Computed values

Task: estimate the r2SCAN+rVV10 with HSE06 band edges + a hydrogenic model with r2SCAN's band mass result for a Te atom occupying an As lattice site in Al2SbAs in No. 115 (ordered phase of the alloy, optimal growth conditions for incorporation, chemical potentials of -0.88 eV (Te) and -1.22 eV (As) relative to their elemental references) (remark: not checked against measurements).
Answer: defect formation energy of the 0 charge state for EF at the valence band edge 0.55 eV

Q: What does optB88-vdW//rev-vdW-DF2 give for the reaction AlH3(N(CH3)3)* → AlH2(N(CH3)3)* + H* on Al-terminated RuAl(100) precovered with 2.5 Me-amd per nm² (1.61 nm² cell, Me-amd: N,N'-dimethylacetamidinate) (remark: the same calculation in rev-vdW-DF2 missed its lab check on clean surfaces' barriers; the clean surface's cell may differ in width)?
A: The ETS(covered) − ETS(clean), both relative to the gas phase is 0.34 eV.

Task: estimate the r2SCAN+rVV10 on r2SCAN geometries result for one impact of a neutral 75 eV Ar atom on bare Si(100), with buckled dimers (p(2×2)) (incident along the normal, on a line that passes 1.79 Å from Si at the top and 0.84 Å from Si 1.4 Å below the top, slab at 0 K, at the moment of the greatest force on the projectile) (remark: not checked against measurements; one trajectory, not a mean).
Answer: potential energy relative to the slab at rest and the projectile at infinity 21.18 eV

Task: estimate the HSE06 on r2SCAN geometries result for Rh_i in amorphous Y2Si2O7 (charge +3, Fermi level at the gap centre, ⟨lowest-energy site⟩ averaged over the simulation cells) (remark: not checked against measurements; a learned potential made the glass).
Answer: incorporation energy relative to an isolated Rh atom -1.00 eV

Task: estimate the harmonic transition-state theory on optB88-vdW//rev-vdW-DF2 result for the reaction Al(C2H5)3Cl* → Al(C2H5)2Cl* + C2H5* on Al/Cu-terminated η2-CuAl(001) (axes b < c < a) (remark: the same calculation in rev-vdW-DF2 missed its lab check on barriers).
Answer: log10 of the forward rate coefficient in s⁻¹ at 200 °C 7.0, log10 of the forward rate coefficient in s⁻¹ at 300 °C 7.9, log10 of the forward rate coefficient in s⁻¹ at 400 °C 8.5 and log10 of the site-normalized backward rate constant in s⁻¹ at unit coverages, 300 °C 1.7

Q: What does transition-state theory on ωB97M-V//r2SCAN+rVV10 give for the reaction AsH2C(CH3)3(g) + Cl* → AsHC(CH3)3* + HCl(g) (exchange with a surface group; the molecule's H atom bonds to the surface group's Cl atom, and the rest of the molecule stays on the surface) at a surface Ga atom at the trench's edge on otherwise clean GaAs(001)-β2(2×4) (a neighbouring As bears H, 2.55 nm² cell) (remark: not checked against measurements; a higher saddle may lie on the way; a lower path may exist; the barrier may be largely the molecule's release from another site)?
A: The log10 of the rate coefficient in s⁻¹ for crossing the barrier out of the adsorbed state at 400 °C is -5.1, the log10 of the rate coefficient in s⁻¹ for crossing the barrier out of the adsorbed state at 550 °C is -1.8 and the log10 of the rate coefficient in s⁻¹ for crossing the barrier out of the adsorbed state at 700 °C is 0.5.

Task: estimate the rev-vdW-DF2 result for the band of the bend of OH bonded to Si (mixed with the Si-O stretch of OH bonded to Si; the lower in wavenumber of 2 such; 3 modes per cell) at the reacting site before the step O-MoOCl3* + H → O-MoOCl2* + HCl (earlier: MoOCl4 binds at O-H and loses Cl as HCl) on (101)-oriented alpha-cristobalite SiO2 with 4.9 Q3 Si-OH surface sites per nm² (cell covering 1.6 square nanometres) (remark: such values missed their lab check in r2SCAN+rVV10).
Answer: intensity-weighted centroid of the harmonic frequencies 862 1/cm

Q: What does r2SCAN give for a Ti atom occupying a Ga lattice site neighboring a Zn atom occupying a Ga lattice site in monoclinic gallium(III) oxide (lowest-energy structure taken separately for each charge) (remark: not checked against measurements)?
A: The relaxation volume (charge state +1, electron reservoir at the VBM) is 4.4 Å3 and the relaxation volume ΔV_rel of the +1 charge state, Fermi energy at the conduction band edge is 11.6 Å3.

Task: estimate the r2SCAN+rVV10 result for the band of the O-H stretch of hydrogen-bonded OH bonded to Hf and Si (one mode per cell) at the reacting site after the step O-H* + HfCl4 → O-HfCl3* + HCl on OH-terminated 4H-SiC(0001) (one OH per surface Si atom) (cell covering 1.0 square nanometres) (remark: an idealized termination; the product may have lower forms; rough for a hydrogen-bonded group).
Answer: Morse-corrected vibrational frequency 3300 1/cm

Q: What does B3LYP-D4/C-PCM give for the second transition state in the aqueous cleavage of the Ge-O bond of Ge(OH)3-OSiH3 (a cluster model of SiGe's oxide) by F⁻ (2 further explicit waters, etchant at 1 mol/L, associative path; at this point: Ge-O breaks)?
A: The length of the Ge–O bond to the leaving group is 2.733 Å and the magnitude of the unstable-mode frequency is 94 1/cm.

Q: What does HSE06 give for a Si atom (bonded to 2 Si at 2.37 to 2.49 Å and 1 Ge at 2.44 Å; 1.9 Å from the defect's centre; 3.6 Å into the Si0.5Ge0.5 from the interface) at a Si vacancy (charge -2; 4.9 Å into the Si0.5Ge0.5 from the interface) in a stack of epi-Si0.5Ge0.5 on (001) Si with no strain relaxation (remark: one small model of the interface)?
A: The IAO-derived net atomic charge q(Si) in the ground state is 0.05 e.

Q: What does RPBE//rev-vdW-DF2 give for the CHC(O)CCHO* + O* → CC(O)CCHO* + OH* step on the (100) surface of Ir (remark: a lower minimum lies just before the saddle)?
A: The ΔE‡ from the separately adsorbed reactants is 0.79 eV.

Q: What does HSE06 give for interstitial-type In defect near the boundary of non-crystalline HfO2 on non-crystalline InGaZn4O7 (6.0 Å into the amorphous HfO2 from interface 1, bonded to 6 O at charge +3, bonded to 1 Hf + 3 O at charge +1) (remark: one site in one model)?
A: The net spin magnetic moment in charge state +3 is 0.00 Bohr magnetons, the d_min of the In atom (bond to O, q = +3) is 2.027 Å and the intrinsic atomic orbital (IAO) partial charge of In in charge state +3 is 1.11 e.

Task: estimate the HSE06 on r2SCAN geometries result for an In atom (with a share of the trapped electrons; neighbours O at 2.15, 2.15, 2.20, 2.28 and 2.33 Å; nearest metal In at 2.96 Å; 3.13 Å from the defect) at interstitial H (charge -1; as a hydroxyl; nearest metals Ga at 2.4 Å, In at 2.6 Å, In at 2.7 Å, In at 2.8 Å and In at 2.9 Å) in a-InGaO (In:Ga = 3:1) (remark: such values missed their lab check, which had only other elements; a learned potential made the glass; metals trap two of the electrons, and in HSE06 such forms are almost never as stable as charge +1; includes a lasting rearrangement of the glass).
Answer: ¹¹⁵In nuclear quadrupole coupling constant (C_Q) -123 MHz and electric field gradient asymmetry parameter 0.16

Q: What does HSE06 give for a dangling bond of Ge3≡Ge• type near the Ge(001)/GeO2 interface (0.9 Å into the Ge from interface 1, total charge 0, reaction: Ge• + HCl → Ge-Cl + H) (remark: one path at one site in one model; an end point may not be fully relaxed; may include a change elsewhere in the stack; not checked against measurements)?
A: The formation energy of the initial state from the neutral dangling bond and gas-phase HCl is 0.65 eV, the energy of the transition state with respect to the neutral dangling bond plus free HCl is 2.20 eV, the energy of the reaction-path end point relative to the neutral dangling bond and HCl at infinite separation is 1.88 eV and the reaction energy from isolated reactants to isolated products is 1.81 eV.

Task: estimate the PBEsol on r2SCAN geometries result for a Be atom occupying a N lattice site in Ti2CN in No. 141 (ordered alloy) (remark: not checked against measurements).
Answer: solution energy of Be relative to bulk Be and N2 5.12 eV

Task: estimate the r2SCAN on HSE06 geometries result for a Ti atom occupying a Hf lattice site neighboring a Zr atom occupying a Hf lattice site in monoclinic hafnia in No. 14 (charge -2, spin 1, about C1 symmetry, nucleus: O with 3 Hf at 2.10 to 2.19 Å and 1 Ti at 2.25 Å, 2.25 Å from the atom with the most spin) (remark: the sign means little, as η is near 1).
Answer: nuclear quadrupole coupling constant of ¹⁷O -0.55 MHz

Q: What does transition-state theory on HSE06-D3(BJ)//r2SCAN+rVV10 with a CCSD(T) cluster correction give for the etch step (*Ge)2(*GeBr)GeBr + H2O(g) → (*Ge)2(*GeBr)Ge(OH) + HBr(g) (H2O replacing Br) on Br-terminated Ge(100)-(2×1) (one Br per dimer atom) (computational cell spanning 1.28 nm² in the surface plane) (remark: r2SCAN+rVV10 missed its lab check on barriers)?
A: The log₁₀[r(1 Torr, 25 °C)/s⁻¹] for reaction from the gas phase (r per free site) is -11.8, the log₁₀[r(1 Torr, 250 °C)/s⁻¹] for reaction from the gas phase (r per free site) is -5.9, the log₁₀[r(1 Torr, 600 °C)/s⁻¹] for reaction from the gas phase (r per free site) is -2.7, the common logarithm of the rate coefficient in s⁻¹ for crossing the barrier from the adsorbed state at 25 °C is -7.8, the common logarithm of the rate coefficient in s⁻¹ for crossing the barrier from the adsorbed state at 250 °C is 0.7 and the common logarithm of the rate coefficient in s⁻¹ for crossing the barrier from the adsorbed state at 600 °C is 5.2.

Q: What does HISS give for a Si dangling bond back-bonded to three O atoms near the interface of SiO2 on Si0.5Ge0.5(001) strained to Si (3.6 Å into the amorphous SiO2 from interface 2, total charge 0, reaction: Si• + NH3 → Si-NH2 + H) (remark: one path at one site in one model; the bonds that change differ from those named; an end point may not be fully relaxed; more than one step, with one saddle converged; the products have a lower arrangement; not checked against measurements)?
A: The reverse barrier is 0.36 eV.

Task: estimate the HISS result for oxygen vacancy in amorphous In–Ga–Zn–O (In:Ga:Zn = 3:2:1) (32 electron-trapping sites sampled, Fermi level at the CBM) (remark: a learned potential made the glass; not checked against measurements).
Answer: fraction of sites for which q = 0 is the stable charge state 53 % and fraction of sites for which q = +2 is the stable charge state 47 %

Task: estimate the LAK on r2SCAN geometries result for a Zn atom (bonded to 4 O at 1.90 to 2.03 Å) (the lower in coupling of 2 such) in a-GaZnO (Ga:Zn = 1:5) (pristine structure from quench run 4) (remark: such values missed their lab check; a learned potential made the glass; the sign means little, as η is near 1).
Answer: C_Q (e²qQ/h) of ⁶⁷Zn -22.1 MHz

Q: What does HSE06 ΔSCF give for a Hf atom (bonded to 6 O at 1.98 to 2.17 Å; 4.1 Å from the defect's centre; 3.3 Å into the amorphous Hf0.5Zr0.5O2 from the interface) at interstitial H (charge +2; spin moment 1 μB; 5.0 Å into the amorphous Hf0.5Zr0.5O2 from the interface) in a stack of a-Hf0.5Zr0.5O2 on a-SiO2 (remark: atoms' shifts narrowly missed their lab check; one small model of the interface; the mean of any spin-split line; the frozen core made Hf's shifts 21% too large in test molecules)?
A: The ΔEB(Hf 4f) relative to the same atom in the defect-free system is 0.27 eV.

Q: What does r2SCAN+rVV10 on rev-vdW-DF2 geometries give for an ordered monolayer of the phosphonic acid C12H24F3O3P (R-PO(OH)2 → RPO3H* + H*, R = 12,12,12-trifluorododecyl, H* on a surface anion) on rutile TiO2, clean (110) surface (grafting density 2.61 molecules/nm², 1 per simulation cell) (remark: not checked against measurements; sensitive to the slab's thickness)?
A: The reaction energy per molecule relative to the uncoated surface and gas-phase molecules (negative = favorable) is -3.87 eV.

Task: estimate the rev-vdW-DF2//r2SCAN+rVV10 result for the etch step *Al + *NH2 + HF(g) + NH3(g) → *Al-F + NH3(g) + NH3(g) (HF turning NH2 into NH3, with NH3 as the proton's relay) on (NH2 + H)/AlN(10-10) (1 NH2 per top Al site, 1 H per top N site) (computational cell spanning 0.93 nm² in the surface plane) (remark: not checked against measurements; includes a rearrangement after desorption).
Answer: E(both gaseous products desorbed) − E(both adsorbed) -0.04 eV

Task: estimate the r2SCAN+rVV10//rev-vdW-DF2 result for the reaction Ta((CH3)3CN)(N(CH3)2)3(NH2)* → Ta((CH3)3CN)(N(CH3)2)3* + NH2* on N-terminated ε-TaN(10-11) (remark: the same calculation in rev-vdW-DF2 missed its lab check).
Answer: forward activation barrier from the adsorbed reactant 0.23 eV

Q: What does r2SCAN+rVV10 give for the band of the rock of CH3 bonded to C (mixed with the twist of CH2 bonded to C and Zn; the highest in wavenumber of 4 such; one mode per cell) at the reacting site before the step ZnEt* → Zn* + Et* (earlier: ZnEt2 dissociates at its bond to Et) on bare Ru(0001) surface (cell covering 1.0 square nanometres) (remark: not checked against measurements)?
A: The IR intensity per cell from the dynamic dipole normal to the surface is 0.0 km/mol.

Q: What does r2SCAN give for IrO2 in P42/mnm (rutile-type structure, in tension along [001], other stresses relaxed) (remark: run without spin, though a magnetic state lies lower at the highest stress; past the first instability in r2SCAN)?
A: The frequency of the softest non-translational phonon mode in a small supercell under 15% tensile strain (negative values denote imaginary modes) is -1.85 THz.

Task: estimate the ωB97M-V//ωB97X-D3(BJ) result for gaseous Te(OtBu) (name: (tert-butoxo)tellurium) (remark: not checked against measurements).
Answer: adiabatic ionization potential 7.96 eV

Q: What does PBEsol on rescaled r2SCAN geometries give for a free-standing 2.87 nm thick (100) film of ScAl in Pm-3m (17 atomic layers, both faces Al-terminated, 300 K, current along [010]) (remark: not checked against measurements)?
A: The ballistic conductance per unit width for a Fermi level shift of -0.2 eV is 14.7 G₀/nm, the ballistic conductance per unit width for a Fermi level shift of -0.1 eV is 14.1 G₀/nm, the ballistic conductance per unit width for a Fermi level shift of +0.1 eV is 12.9 G₀/nm and the ballistic conductance per unit width for a Fermi level shift of +0.2 eV is 13.0 G₀/nm.

Task: estimate the rev-vdW-DF2 result for CH3OH* dissociation into CH3* and OH* on Mo(110) with 3.6 preadsorbed PF3 per nm² (1.12 nm² of surface per periodic cell) (remark: this method missed its lab check on clean surfaces' barriers; any barrier to entering the layer is left out).
Answer: TS energy vs. gas-phase reactant -0.07 eV

Q: What does DD-PBE0 on HSE06 geometries give for an Ag atom occupying a Zn lattice site neighboring a Li atom occupying a Zn lattice site in zincite (zinc(II) oxide) (charge -1, spin 1/2, about Cs symmetry, nucleus: Zn with 4 O at 1.94 to 1.99 Å, 3.0 Å from the atom with the most spin, mean of 2 alike) (remark: the isotropic part lacks core polarization)?
A: The isotropic hyperfine coupling constant of ⁶⁷Zn is -3.75 MHz and the axial hyperfine parameter b(⁶⁷Zn) (where A∥ = a + 2b) is -0.55 MHz.

Q: What does B3LYP-D4/C-PCM with 12 explicit outer waters give for [Hf(C4H6NO4)(OH)3(H2O)2] in aqueous solution (octahedral, singlet, ligand bound by 1 carboxyl O, protonated at amine N; ligand, in any protonation state: L-aspartate)?
A: The mean length of the Hf–O bonds to the ligand's carboxyl donors is 2.155 Å, the Hf–O(H) bond length (avg.) is 2.026 Å, the d_avg(Hf–OH₂) is 2.278 Å, the number of H-bonds donated to outer-shell waters is 4 and the number of solute–outer water hydrogen bonds with the solute as acceptor is 7.